DFT results

hybrid DFT (HSE06) gives the BaIr2As2 (100) surface (space group I4/mmm) (film thickness 6.1 Å) a work function of 3.96 eV.

DFT (r2SCAN) gives a (010) film of Au2Ag6Sb (roughly 13 angstroms thick, using the ordered phase's crystallographic axes, outermost silver atoms replaced by magnesium) a work function of 3.40 eV.

DFT (r2SCAN) gives the (11-20) surface of LaZn2As2 (space group P-3m1) (8.5 Å film) a work function of 3.40 eV.

BEEF-vdW predicts that a (001) film of Mg4Y3Cu2 (roughly 8 angstroms thick, using the ordered phase's crystallographic axes, outermost yttrium atoms replaced by lutetium) has a work function of 3.43 eV.

DFT (PBEsol) gives the (010) surface of Sr2Cu (space group C2/m) (6.4 Å film) a work function of 2.81 eV.

DFT (PBEsol) gives the (100) surface of LuCo2Ge2 (space group I4/mmm) (7.7 Å film) a work function of 4.37 eV.

HISS predicts that the MgPt2Si2 (010) surface (space group C2/m) (film thickness 10.3 Å) has a work function of 4.29 eV.

DFT (r2SCAN) gives the (11-20) surface of ZrAuCu (space group P-6m2) (6.7 Å film) a work function of 4.38 eV.

r²SCAN+rVV10 predicts that the Hf2Ni4ZnGa (11-20) surface (space group P-3m1) (film thickness 10.1 Å) has a work function of 4.54 eV.

DFT-LDA predicts that the Sr6SiSn2 (10-10) surface (space group P-62m) (film thickness 7.5 Å) has a work function of 1.52 eV.

DFT (PBEsol) predicts that vanadium substituting for Ta in a sheet of Ta2CS2 (1 of 14 replaced) (remark: doubtful) has a work function of 5.42 eV.

hybrid DFT (HSE06) gives the Pd2Ni2AgIn5 (11-20) surface (space group P3m1) (film thickness 6.6 Å) a work function of 4.37 eV.